First-principles data

Calculations on orthorhombic C2F3N [Cmc21] (at 3 GPa) with TASK yield a computed band gap of 8.21 eV.
Calculations on monoclinic Nb2SnTe6 [C2/m] with LDA yield a computed band gap of 0.00 eV.
Calculations on rhombohedral Pt3NiS8 [R-3m] with HSE06+D3 yield a computed band gap of 0.85 eV.
With HSE06, we obtain for MgZnPbCrO6 [R3] a computed band gap of 1.28 eV.
Calculations on tetragonal OsNi6Cu [P4/mmm] with HSE06 yield a computed band gap of 0.00 eV.
Calculations on hexagonal germanium carbide [P63/mmc] (uniaxially strained by -1.2% along [0001]) with TASK yield a computed band gap of 0.89 eV.
With PBEsol, we obtain for monoclinic PbTiAs2O8 [C2/m] (ε_biax = +4.5% in the (010) plane, all other strains zero) a computed band gap of 2.30 eV.
With revPBE0, we obtain for C28H24N2O4S4 [P-1] (at 3 GPa) a computed band gap of 2.05 eV.